Simulation summary

According to GGA-PBEsol, YAl [Cmcm] (remark: the magnetic order is undecided) has a net magnetic moment μ of 0.08 μB/atom.
At the r²SCAN level, Ca7AgNb8F48 [P-1] (remark: the magnetic order is undecided) shows a net magnetic moment μ of 0.11 μB/atom.
At the r2SCAN+rVV10 level, CdIn2S4 [I-4] shows a net magnetic moment μ of 0.00 μB/atom.
According to r²SCAN, Mg6Cu16Si7 [Fm-3m] has a net magnetic moment μ of 0.00 μB/atom.